First-principles data

Task: estimate the r2SCAN result for LiCu2SbS4 [I-42m].
Answer: electron effective mass 0.21 electron masses

Task: estimate the r2SCAN+rVV10 result for Tl3Tb2SbSe6 [C2/m].
Answer: electron effective mass 0.23 electron masses

Q: What does r2SCAN give for HfTi2PtN [P4/mmm]?
A: The colour CIELAB (L*) is 75, the colour CIELAB (a*) is -1, the colour CIELAB (b*) is 1 and the colour CIELAB (C*) is 1.

Q: What does r2SCAN give for Zr2Ru5InSi2 [P4/mbm]?
A: The reflectance (450 nm) is 52 %, the reflectance (550 nm) is 51 %, the reflectance (633 nm) is 52 % and the reflectance (650 nm) is 52 %.

Task: estimate the r2SCAN result for Cu3Se2 [R32].
Answer: formation energy -0.2 eV per atom
Experiment gives Cu3Se2 (P-421m) a formation enthalpy of -96.8 kJ/mol (298.15 K, mean of direct synthesis calorimetry and electrochemical cell results).

Q: What does r2SCAN+U give for NaMo2O2(PO4)(P2O7) [P-1]?
A: The electron effective mass is 27.00 electron masses.

Task: estimate the r2SCAN result for Ti6MoRu [I4/mmm].
Answer: mean Bader charge (Ti) 0.57 e, mean Bader charge (Mo) -1.33 e and mean Bader charge (Ru) -2.07 e

Q: What does r2SCAN give for MgCuIn [Pnma]?
A: The mean Bader charge (Mg) is 1.51 e, the mean Bader charge (Cu) is -0.96 e and the mean Bader charge (In) is -0.55 e.

Q: What does r2SCAN give for Ba2AlSn2F11 [P32]?
A: The electrons per atom (filled shells, Sn 5p) is 0.9, the band centre from the valence band top (filled shells, Sn 5p) is -3.16 eV, the electrons per atom (filled shells, F 2p) is 5.7 and the band centre from the valence band top (filled shells, F 2p) is -3.61 eV.

Q: What does r2SCAN give for La12Ga9Ge11 [Amm2]?
A: The states at the Fermi level is 0.37 per eV per atom.

Q: What does r2SCAN give for La2Ir2Sn [Immm]?
A: The electrons per atom (filled shells, La 5d) is 2.1, the band centre from the Fermi level (filled shells, La 5d) is -2.58 eV, the electrons per atom (filled shells, La 4f) is 0.2, the band centre from the Fermi level (filled shells, La 4f) is -1.84 eV, the electrons per atom (filled shells, Ir 5d) is 8.0 and the band centre from the Fermi level (filled shells, Ir 5d) is -2.51 eV.

Task: estimate the HSE06 result for CoTi(PO4)2 [P1].
Answer: sizes of the largest moments within atomic spheres (Co) 2.70 μB